With PET-OMat-S (machine-learned potential), we obtain for IrNiSi [P4/nmm] a mean atomic volume of 13 Å^3/atom.
Calculations on a neutral manganese vacancy (V_Mn) (4-fold site) in Cr3Mn3O8 [C2/m] (28-atom supercell) with hybrid DFT (HSE06) (remark: not the ground state) yield a calculated widest band gap in the vicinity of the Fermi level of 1.772 eV, a calculated E_LUMO − E_HOMO of 1.772 eV, a total magnetization of the cell of 39 μB and a max. atomic spin moment m_s of 4.282 μB.